Computed values

| crystal | symmetry | case | functional | remark | maximum zone-center phonon frequency (no LO-TO splitting) [1/cm] |
|---|---|---|---|---|---|
| monoclinic LuAlNb2O8 | Cm, monoclinic | fixed LuGaNb2O8 cell | PBEsol | without LO-TO splitting | 878 |
| Ta4CoSi | I422 | +1.6% uniaxial strain along [110], other dimensions held | r2SCAN | without LO-TO splitting | 425 |